{"formula": "Mg3Al5", "sg": "Amm2", "xc": "r²SCAN", "remark": "doubtful: it includes the strain energy of another functional's geometry", "mixing energy relative to Mg and Al in the P63/mmc structure [meV per atom]": 9.094}